DFT results

Formula; Case; Functional; Remark; Mo 3d5/2 BE (vs. EF, one-point calibration to experiment) [eV]; Mo 3d5/2 binding energy shift relative to the substrate peak [eV]
O-covered Mo(110) (0.50 ML, threefold sites, 2×1); "surface Mo atom (bonded to O and 10 Mo, and to O of the adsorbate; 1.0 Å below the adsorbate-free surface's top heavy atom) beside reacted Hf(MeCp)2Me(OMe) (split into C13H17HfO (on Mo and O) and CH3 (on Mo)), areal coverage of 0.55 per square nanometer"; RPBE ΔSCF on r2SCAN+rVV10 geometries; "its lab check passed, but had no case like this; other products may be lower"; 228.07; 0.17